* the gas-phase ligand exchange MoF5 + SiH2Cl2 → MoHF4 + SiHCl2F: ωB97X-D3(BJ) Mo–F bond distance (reacting bond, first reactant) 1.81 Å, Mayer bond order in reactant 1 of the Mo–F bond involved in the reaction 0.96, Hirshfeld partial charge on the Mo atom of the first reactant 1.08 e, separation between the Si and H atoms of the second reactant's reacting bond 1.47 Å, Mayer bond order in reactant 2 of the Si–H bond involved in the reaction 0.94, Hirshfeld charge of the silicon atom in the second reactant 0.35 e
* the transition state of the gas-phase silylation MoF5 + SiHCl3 → Mo(SiCl3)F4 + HF, doublet path: ωB97X-V distance between the Mo and F atoms of the bond being broken 2.13 Å, Mayer bond order of the breaking Mo–F bond 0.45, distance between the H and Si atoms of the bond being broken 1.78 Å, Mayer bond order of the breaking H–Si bond 0.33, forming Mo–Si bond length 2.83 Å, Mo–Si Mayer bond order (forming bond) 0.57